1. U2Co2Al in P4/mbm, (100) surface, 10.5 Å film: DFT-LDA work function 3.3 eV
2. tetragonal silver tetrabromomercurate(II) (Ag₂HgBr₄) in I4̄2m, No. 121, neutral Ar interstitial (Arᵢ), 35-site supercell: r²SCAN+D4 theoretical maximum bandgap in the neighbourhood of the Fermi energy 1.457 eV, theoretical E_gap (HOMO-LUMO) 1.457 eV